DFT-PBEsol gives Cu2HgGeSeTe3 (Cm) (+1.2% biaxial strain in the (001) plane) a computed E_gap of 0.00 eV.
DFT (r2SCAN) gives orthorhombic CoNiRhRu (Cmm2, no. 35) a computed E_gap of 0.00 eV.
hybrid DFT (HSE06) gives monoclinic Zr3Cd2O8 (C2/m, no. 12) (+1% (010) biaxial strain) a computed E_gap of 4.72 eV.
DFT (LDA) predicts that rhombohedral PbPd2Lu2Li2Si (R3m, no. 160) has a computed E_gap of 0.34 eV.
hybrid DFT (HSE06) gives Ag2CdSnSTe3 (Cc) a computed E_gap of 0.61 eV.
HISS predicts that ScPt5P (P4/mmm) has a computed E_gap of 0.00 eV.
BLYP gives trigonal SnLiRbF6 (P312, no. 149) a computed E_gap of 4.74 eV.
hybrid DFT (HSE06) gives tetragonal Ir2SrP2 (I4/mmm, no. 139) ([110] axis strained uniaxially by +3%) a computed E_gap of 0.00 eV.